## NiO9P2Sb (Pnma)
r2SCAN+U results
nickel 3d occupation number per atom: 8.0
normalized first moment of the occupied Ni 3d projected density of states about the VBM: -3.19 eV
antimony 5s occupation number per atom: 0.7
normalized first moment of the occupied Sb 5s projected density of states about the VBM: -9.35 eV
antimony 5p occupation number per atom: 1.1
normalized first moment of the occupied Sb 5p projected density of states about the VBM: -6.07 eV

## Rb3AcPu2Te6 (C2/m)
r2SCAN+rVV10 results
plutonium 5f occupation number per atom: 5.3
normalized first moment of the occupied Pu 5f projected density of states about the VBM: -0.94 eV
tellurium 5s occupation number per atom: 1.7
normalized first moment of the occupied Te 5s projected density of states about the VBM: -10.28 eV
tellurium 5p occupation number per atom: 4.7
normalized first moment of the occupied Te 5p projected density of states about the VBM: -1.92 eV

## CrF4In2 (I4/mmm)
r2SCAN+U results
fluorine 2p occupation number per atom: 5.6
F 2p-band center vs. EF (occupied states): -7.13 eV

## BiCa2IrO6 (P21/c)
r2SCAN results
bismuth 6s occupation number per atom: 1.7
Bi 6s-band center vs. EF (occupied states): -9.23 eV
bismuth 6p occupation number per atom: 1.3
Bi 6p-band center vs. EF (occupied states): -5.26 eV
iridium 5d occupation number per atom: 6.4
Ir 5d-band center vs. EF (occupied states): -4.42 eV